Within DFT (r2SCAN), hexagonal GdCo3B2 (P6/mmm) is found to have a mass density of 9.06 g/cc, an energy relative to the most stable decomposition products of 35 meV atom⁻¹, an atomisation energy per atom of 5.44 eV per atom and an electronic DOS g(EF) of 0.34 per eV per atom. tetragonal KNaNdTaO5 (P4/nmm) was studied in hybrid DFT (HSE06), where its V/N equals 15 Å³ per atom.